[SG4] Ba3Mg3Au6Zn2Cd in C2: density of states within about 0.4 eV of the Fermi level = 0.472 states/eV per atom
[HISS] 4Hb-TaSe2 in No. 194: density of states within about 0.4 eV of the Fermi level = 0.442 states/eV per atom
[r²SCAN] Ni2MoGe3 in Pmc21, Al substituting for Ge (next to 4 Mo and 2 Ni), 1 in 12: density of states within about 0.4 eV of the Fermi level = 0.311 states/eV per atom
[r2SCAN+D3(BJ)-ATM] Ca3Pt7Zn2 in C2/m: density of states within about 0.4 eV of the Fermi level = 0.470 states/eV per atom